Computed values

With PET-OMat-S (machine-learned potential), we obtain for CNbV (11-20) (P3m1) (6.0 Å thin film) a surface energy of 2.94 J/m2.
With DFT (PBEsol), we obtain for the (11-20) surface of GaInPSb (R3m) (4.2 Å film) a surface energy of 0.49 J/m2.
Calculations on GaInSb2 (100) (Pmn2_1) (4.4 Å thin film) with DFT (PBEsol) yield a surface energy of 0.38 J/m2.
Calculations on CuHfRuTi (110) (P4mm) (4.4 Å thin film) with DFT (PBE) (remark: doubtful: it includes the strain energy of another functional's geometry) yield a surface energy of 1.93 J/m2.
With DFT (PBEsol), we obtain for CN2Ta3 (010) (Cm) (5.9 Å thin film) a surface energy of 3.25 J/m2.
Calculations on the (010) surface of B2NAs (C2/m) (6.6 Å film) with r2SCAN meta-GGA (remark: doubtful: it includes the strain energy of another functional's geometry) yield a surface energy of 0.37 J/m2.
Calculations on hexagonal chromium disilicide (0001) (8.4 Å thin film) with rSCAN (remark: doubtful: it includes the strain energy of another functional's geometry) yield a surface energy of 1.96 J/m2.
With PET-OMat-S (machine-learned potential), we obtain for hafnium titanate (010) (Pc) (10.5 Å thin film) a surface energy of 0.67 J/m2.
Calculations on 3C-elemental silver (111) (14.0 Å thin film) with rev-vdW-DF2 (remark: doubtful: it includes the strain energy of another functional's geometry) yield a surface energy of 0.99 J/m2. Measurements on Ag (Fm-3m) find a mean surface energy of 1.14 J/m².
Calculations on tetragonal tin monophosphide (100) (7.7 Å thin film) with DFT (PBE) yield a surface energy of 0.55 J/m2.
With SCAN, we obtain for vacancy-ordered double perovskite cesium zirconium iodide (111) (20.0 Å thin film) (remark: doubtful: it includes the strain energy of another functional's geometry) a surface energy of 0.07 J/m2.
Calculations on the (010) surface of MnFe2Co (Imm2) (6.0 Å film) with r2SCAN meta-GGA (remark: doubtful: it includes the strain energy of another functional's geometry) yield a surface energy of 2.25 J/m2.
Calculations on the (11-20) surface of ZnInAlO4 (R3m) (8.2 Å film) with PBE+D3(BJ) (remark: doubtful: it includes the strain energy of another functional's geometry) yield a surface energy of 1.33 J/m2.
With vdW-DF-C09, we obtain for CHfTi (11-20) (R3m) (6.3 Å thin film) a surface energy of 3.29 J/m2.
With DFT (PBEsol), we obtain for tantala (010) (Cmmm) (13.0 Å thin film) a surface energy of 0.74 J/m2.
With PET-OMat-S (machine-learned potential), we obtain for L12-ordered CoPd3 (111) (8.9 Å thin film) a surface energy of 1.41 J/m2.
With r2SCAN meta-GGA, we obtain for the (101) surface of W2B (I4/mcm) (5.4 Å film) a surface energy of 3.53 J/m2.
Calculations on Al4AsP2Sb (11-20) (R3m) (6.0 Å thin film) with PBE+D3(BJ) (remark: doubtful: it includes the strain energy of another functional's geometry) yield a surface energy of 0.94 J/m2.
With SCAN, we obtain for aluminium selenide (010) (Cc) (13.4 Å thin film) (remark: doubtful: it includes the strain energy of another functional's geometry) a surface energy of 0.48 J/m2.
With DFT (PBEsol), we obtain for the (001) surface of Sc2InN3 (Immm) (9.6 Å film) a surface energy of 2.70 J/m2.
With PBE+rVV10L, we obtain for CdS3Zn2 (100) (I-4m2) (3.9 Å thin film) (remark: doubtful: it includes the strain energy of another functional's geometry) a surface energy of 0.42 J/m2.
Calculations on Cu2Ge2Th (100) (I4/mmm) (6.2 Å thin film) with PET-MAD-S 1.6 (machine-learned potential) yield a surface energy of 1.59 J/m2.
Calculations on defect stannite zinc indium selenide (101) (I-42m) (15.7 Å thin film) with PBE+D3(BJ) (remark: doubtful: it includes the strain energy of another functional's geometry) yield a surface energy of 0.60 J/m2.
With PET-MAD-S 1.6 (machine-learned potential), we obtain for AsGa2InSb2 (11-20) (P3m1) (6.5 Å thin film) a surface energy of 0.50 J/m2.